At the DFT-r2SCAN level, Ga₃Ag₂Ta in P4mm, no. 99 (with the lattice vectors of TaAg₂Al₃) shows a lowest optical phonon at the zone centre (negative if imaginary) of 20.09 cm⁻¹. At the BLYP level, L12 Cu₃Pt (uniaxial strain ∥ [110]: +3%, transverse dimensions constant) shows a lowest optical phonon at the zone centre (negative if imaginary) of 95.40 cm⁻¹. At the DFT-PBEsol level, Ge₃Al₅ in Cmmm, no. 65 shows a lowest optical phonon at the zone centre (negative if imaginary) of 25.17 cm⁻¹. According to DFT-r2SCAN, CrGe2 in I4/mmm (on the lattice of CrSi2) has a lowest optical phonon at the zone centre (negative if imaginary) of 256.2 cm⁻¹. According to DFT-r2SCAN, SnCuAg in I4mm, no. 107 has a lowest optical phonon at the zone centre (negative if imaginary) of 85.85 cm⁻¹. At the DFT-HSE06 level, Al₂Ga₂P₃Sb in C2, no. 5 shows a lowest optical phonon at the zone centre (negative if imaginary) of 97.01 cm⁻¹. At the DFT-r2SCAN level, Mo₄CoNb in Cmm2, no. 35 (under biaxial strain of +1.6% in the (001) plane) shows a lowest optical phonon at the zone centre (negative if imaginary) of -44.32 cm⁻¹. At the PET-OMAD-S (machine-learned potential) level, MoTi₃C₂N₂ in P4mm, no. 99 shows a lowest optical phonon at the zone centre (negative if imaginary) of 138.4 cm⁻¹. According to PET-OMAD-S (machine-learned potential), ZrCdAg2 in I-4m2 has a lowest optical phonon at the zone centre (negative if imaginary) of 115.5 cm⁻¹. At the DFT-r2SCAN level, Sc₂CuLiSe₄ in I-42m, no. 121 shows a lowest optical phonon at the zone centre (negative if imaginary) of 60.28 cm⁻¹, a mean electronic relative permittivity of 6.230 and a long-wavelength refractive index (mean over directions) of 2.496. At the MACE-MPA-0 (machine-learned potential) level, BiCd₂Ag₃O₆ in C2/m, no. 12 (under biaxial strain of -3% in the (010) plane) shows a lowest optical phonon at the zone centre (negative if imaginary) of 28.30 cm⁻¹. At the HSE06+D3(BJ) level, SnZnS₃ in R-3, no. 148 shows a lowest optical phonon at the zone centre (negative if imaginary) of 59.29 cm⁻¹.